Task: estimate the r2SCAN + T-matrix and Boltzmann transport result for Ge replacing Ga in IGZO in R3m (ordered approximant, net defect charge +1 e, 1×10²⁶ defects/m³, e-ph scattering omitted) (remark: this method missed its lab check on dopants that give free carriers; the real, disordered material conducts heat much less well).
Answer: average defect scattering rate of 1.5 THz phonons from mass contrast alone 0.00098 ns⁻¹